crystal	case	theory	remark	electron affinity [eV]
PtSe2	two-dimensional crystal	PBEsol	-	4.37
GeSe	two-dimensional crystal, under an in-plane biaxial strain of +0.8%	HSE06@PBE	-	3.21
ScSb3Se2Te4	two-dimensional crystal, uniaxially strained in-plane by +4.8%, normal to a shortest lattice vector	HSE06	doubtful	4.12
ordered Sn0.5Si0.25Ge0.25Se2	two-dimensional crystal, under an in-plane biaxial strain of +2.4%	HSE06	-	5.70
MoTe2	sheet	r2SCAN	-	3.72
ordered MoS0.5Se1.5	two-dimensional crystal, under an in-plane biaxial strain of +1.6%	PBEsol	doubtful	4.28
Bi2ScSbTe6	sheet	MS2	doubtful	4.59
Sc2Se2Te	sheet, +3.6% biaxial strain in its plane	HSEsol	-	4.38